Computed values

Compound  Space group  Case  Theory  Remark  Result
Zn3Se2Te  P31m  -  LDA  -  theoretical band gap 0.9 eV
ZrNbSi  P-62m  -  HSE06  -  volume 18 Å³ per atom
Pd6CoAl2  Fmmm  +2% isotropic strain within the (001) plane  r2SCAN  doubtful: the cells may be in different spin or electronic states, so their differences needn't come from the stated change  DOS within ~0.2 eV of E_F 0.428 states/eV per atom; spin polarization around the Fermi energy -30.81 %; largest single-site spin moment (m_max) 2.012 Bohr magnetons
CsMg2Cd2As3  P-4m2  -  HSE06  -  volume 28 Å³ per atom
TiCrIr6  P4/mmm  -  LDA  without LO-TO splitting  maximum zone-center phonon frequency (no LO-TO splitting) 258 cm⁻¹
cubic antiperovskite Sr3SnO  -  -3% biaxial strain parallel to (001), zero out-of-plane strain  r2SCAN  -  reflectance R at λ = 589 nm 32.77 %; index of refraction at 589 nm 3.149; extinction coefficient at 589 nm 1.234; index of refraction at 193 nm 1.012; extinction coefficient at 193 nm 1.395
IrGa2  Fm-3m  -  PBEsol  -  E_form -0.4 eV atom⁻¹
K3Ag3SbAs  R3m  at 4.5 GPa  HSE06  -  volume 26 Å³ per atom
AmBi  R-3m  -  vdW-DF2  -  theoretical band gap 0.0 eV
BiNi2GaO6  R3  -  MACE-MPA-0 (machine-learned potential)  -  G_VRH 76.73 GPa; VRH-averaged elastic modulus E 200.9 GPa; elastic stiffness constant C11 290.7 GPa; elastic stiffness constant C12 131.7 GPa; elastic stiffness constant C13 117.9 GPa; elastic stiffness constant C33 264.4 GPa
MgPb2SnTe3S  Pm  -  HSE06  doubtful: it includes the strain energy of another functional's geometry  E_form -0.6 eV atom⁻¹
N  Cmcm  at 3 GPa  rev-vdW-DF2  -  volume 15 Å³ per atom